Computed values

## C-type Y₂O₃, Si–Al complex (Si_Y–Al_Y), charge 0, spin 1/2, on the Y site with 6 O at a mean 2.28 Å and the Y site with 6 O at a mean 2.28 Å, about C1 symmetry, nucleus: Y with 6 O at 2.22 to 2.79 Å, 3.91 Å from the atom with the most spin
HSE06 results
remark: hardly checked against measurements for such a metal; this charge is never the stable one; the orbital term is left out, and may be large; the isotropic part lacks core polarization
smallest-magnitude principal component of A(⁸⁹Y): -62.3 MHz
⁸⁹Y principal hyperfine coupling constant (intermediate in magnitude): -64.0 MHz
largest-magnitude principal value of the ⁸⁹Y hyperfine tensor: -78.5 MHz